DFT results

GGA-PBEsol predicts that C3Si2Ti (space group I-4m2) (+0.75% uniaxial strain along [001]) has an average volume per atom of 11.2 Å3/atom. HSE predicts that Zr3W (space group Immm) (on the lattice of Ta3W) has an electronic density of states near the Fermi level (within about 0.2 eV) of 0.894 states/eV per atom and an average Fermi velocity of 4.842 10⁵ m/s. r²SCAN+D3(BJ) gives 1T-Se2V (+1.5% shear strain between [1-100] and [11-20]) (remark: without LO-TO splitting) a highest Γ-point phonon frequency of 316 cm-1. LDA gives Ba2SrNP (space group P4/mmm) an average volume per atom of 27.7 Å3/atom.